DFT results

Within r²SCAN, PdCu2Au (Pmmn) is found to have an electronic density of states N(E_F) with SO coupling of 0.28 per eV per atom.

Within r²SCAN, Ca4Au3Bi (I4/mmm) is found to have an electronic density of states N(E_F) with SO coupling of 0.36 per eV per atom.

Within r²SCAN, intermetallic Sc5Ir4Pt (P4/mmm, no. 123) is found to have an electronic density of states N(E_F) with SO coupling of 0.32 per eV per atom and a cohesive energy per atom with spin-orbit coupling (SOC) of 6.21 eV/atom.

Within r²SCAN, the nickel palladium antimonide NiPd2Sb6 (P-31m, no. 162) is found to have an electronic density of states N(E_F) with SO coupling of 0.36 per eV per atom.

Within r²SCAN, intermetallic YPd12Bi3 (P4/mmm, no. 123) is found to have an electronic density of states N(E_F) with SO coupling of 0.49 per eV per atom.

La2Ir4CuSi3 (P-4m2) was studied in r²SCAN, where its electronic density of states N(E_F) with SO coupling equals 0.54 per eV per atom and its cohesive energy per atom with spin-orbit coupling (SOC) equals 6.05 eV/atom.

the rhodium tantalum silicide Rh2TaSi (Cmcm, no. 63) was studied in r²SCAN, where its electronic density of states N(E_F) with SO coupling equals 0.36 per eV per atom and its cohesive energy per atom with spin-orbit coupling (SOC) equals 6.44 eV/atom.

Within r²SCAN, intermetallic CrNiPt2 (P4/mmm, no. 123) is found to have an electronic density of states N(E_F) with SO coupling of 0.78 per eV per atom and a cohesive energy per atom with spin-orbit coupling (SOC) of 4.87 eV/atom.

tantalum disulfide (Fmm2, no. 42) was studied in r2SCAN+rVV10, where its electronic density of states N(E_F) with SO coupling equals 0.57 per eV per atom and its cohesive energy per atom with spin-orbit coupling (SOC) equals 5.87 eV/atom. Experimentally, TaS2 (phase not stated) has a cohesive energy of 5.87 eV per atom.

Within r²SCAN, intermetallic Yb2Cu2In (P4/mbm, no. 127) is found to have an electronic density of states N(E_F) with SO coupling of 1.86 per eV per atom.

intermetallic Ca3Au2Al4 (C2/m, no. 12) was studied in r²SCAN, where its electronic density of states N(E_F) with SO coupling equals 0.49 per eV per atom.

Within r²SCAN, intermetallic TaNbSn (I4mm, no. 107) is found to have an electronic density of states N(E_F) with SO coupling of 0.39 per eV per atom.

Within r²SCAN, LuNi5Sn (Pnma) is found to have an electronic density of states N(E_F) with SO coupling of 0.83 per eV per atom.

ScAuIn (P-62m) was studied in r²SCAN, where its electronic density of states N(E_F) with SO coupling equals 0.23 per eV per atom.

Within r²SCAN, Ta6NbW (Cmmm) is found to have an electronic density of states N(E_F) with SO coupling of 1.18 per eV per atom and a cohesive energy per atom with spin-orbit coupling (SOC) of 7.40 eV/atom.

the lanthanum iridium silicide La4IrSi3 (Pmm2, no. 25) was studied in r²SCAN, where its electronic density of states N(E_F) with SO coupling equals 0.72 per eV per atom and its cohesive energy per atom with spin-orbit coupling (SOC) equals 5.27 eV/atom.